DFT results

FrKMnF5 (space group #47) was studied in DFT-r2SCAN, where its calculated band gap equals 1.7 eV. LuAlTa2N4O2 (space group #42) was studied in DFT-r2SCAN, where its onset of strong absorption (10 per μm) equals 2.298 eV, its reflectance at 589 nm equals 28.37 %, its refractive index at 589 nm equals 3.229, its extinction coefficient at 589 nm equals 0.384, its refractive index at 193 nm equals 1.978 and its extinction coefficient at 193 nm equals 1.618. Within DFT (LDA), MnAuCu (space group #107) is found to have a net moment of 1.3 μB per atom. Within PBEsol+DMFT, ZrCrIr6 (space group #123) (using the VCrIr6 cell parameters) is found to have a calculated band gap of 0.0 eV.